Ti6Hg2B (#164); r²SCAN; largest atomic moment: 0.53 μB; magnetisation: 0.41 T; size of the spin polarisation at Fermi level: 58 %; lead of parallel spins over the best other order: 10 meV per magnetic atom
RbMnFeSe3 (#20); r²SCAN; largest atomic moment: 3.79 μB; magnetisation: 0.00 T; lead of parallel spins over the best other order: -488 meV per magnetic atom
NaLiMnS2 (#156); PBE; largest atomic moment: 3.90 μB; magnetisation: 0.00 T; lead of parallel spins over the best other order: -163 meV per magnetic atom
Mn2O(PO4) (C2/c); r²SCAN+U+rVV10; largest atomic moment: 4.21 μB; magnetisation: 0.00 T; lead of parallel spins over the best other order: -34 meV per magnetic atom